r²SCAN+rVV10 run on clean W(110), TaCl5 adsorbed on a full inhibitor layer of aniline (bound by aniline → C6H6N* + ½ H2; 2.7 per nm²), less one molecule per cell,, 1.48 nm² cell finished: d_min(Cl_molecule–W_surface) = 2.51 Å, d_min(Ta_molecule–W_surface) = 2.72 Å, height of the precursor Ta atom above the topmost heavy atom of the undisturbed layer = 0.1 Å, net Bader charge of the adsorbed molecule = -1.49 e